First-principles data

When the titanium orthosilicate(100) surface (space group Cmmm, #65) (6.3 Å thick film) is calculated with DFT-PBE, the mean distance to the nearest neighbour is 1.761 Å, the distance between the film's outermost nuclei is 5.926 Å and the shortest distance between two atoms is 1.656 Å. When the zinc-blende ZnS(110) surface (5.7 Å thick film) is calculated with hybrid DFT (HSE06), the computed smallest direct gap is 3.678 eV. Measurements on bulk ZnS (cubic, F-43m) find a band gap of 3.8 eV (single crystal). We ran PET-MAD-S 1.6+D3(BJ) (machine-learned potential) on ordered Al₀.₇₅Ga₀.₂₅P₀.₅As₀.₅ (space group Fmm2, #42) and found that its energy of mixing from Al2PAs and Ga2PAs in the P-4m2 structure is 0.937 meV/atom. When In(Sn) (site 2 of 2) in ordered Sn₀.₂Si₀.₃Ge₀.₅ (space group Cm, #8) (1/6 substitution) is calculated with DFT-PBE, the lattice constant a is 7.140 Å, the lattice constant b is 4.129 Å, the lattice constant c is 17.14 Å, the mean distance from the doped site to its 4 nearest neighbours is 2.607 Å and the change in volume per atom is -0.234 %. When V(P)⁰ (site 2 of 2) in ordered AlP₀.₅As₀.₅ (space group R3m, #160) (supercell of 32 atoms) is calculated with DFT-PBE (remark: doubtful), the net spin moment of the cell is 0.122 μB and the largest spin moment on one atom is 0.009 μB. We ran EAM (force field) on the (100) surface of D022 TaAl3 (space group I4/mmm) (9.7 Å film) and found that its surface energy is 1.0 J/m2. We ran DFT-PBE on an ultrathin sheet of Hf₂ZrS₆ and found that its ionization energy is 6.3 eV. We ran HSE06@PBE on ordered AgCl₀.₂₅I₀.₇₅ (space group P3m1, #156) and found that its computed widest gap near the Fermi level is 2.043 eV and its computed gap between filled and empty levels is 2.043 eV. When Ca₆Ge₂SO (space group C2/m, #12) is calculated with MACE-MPA-0 (machine-learned potential), the shear modulus (Hill average) is 20.88 GPa, the Young's modulus (Hill average) is 54.37 GPa, the highest zone-centre vibration of the computed cell is 304.8 cm⁻¹, the Poisson's ratio (Hill average) is 0.302, the longitudinal speed of sound in a polycrystal is 5.040 km/s and the transverse speed of sound in a polycrystal is 2.685 km/s. When As(Al)⁰ in Ga₂AlAs₂P (space group I4̄m2, #119) (supercell of 30 atoms) is calculated with DFT-PBE, the mean outward shift of the defect site's first shell of neighbours is 0.139 Å and the largest shift of a host atom is 0.139 Å. We ran PW91 on Sn(S)⁰ in PbSnSTe (space group R3m, #160) (supercell of 28 atoms) and found that its computed gap between filled and empty levels is 0.000 eV. We ran DFT (r2SCAN) on V(Cd)⁰ (next to 3 S and 1 Se) in Cd₃SSeTe (space group P3m1, #156) (supercell of 24 atoms) and found that its computed widest gap near the Fermi level is 1.203 eV and its computed gap between filled and empty levels is 0.000 eV.